{"compound": "chalcopyrite zinc silicon arsenide", "system": "substitutional iron on the silicon site, substitution level 1/8", "method": "hybrid DFT (HSE06)", "remark": "doubtful", "calculated widest gap near the Fermi level [eV]": 0.552, "measured": "undoped ZnSiAs2 (chalcopyrite, I-42d): band gap 1.7 eV (300 K, direct)"}
{"compound": "ordered Sn0.75Ge0.25O2", "space_group": "Cm", "system": "neutral oxygen vacancy (site 5 of 8), 36 atoms per supercell, pure elements as reference", "method": "hybrid DFT (HSE06)", "defect formation energy [eV]": 3.9}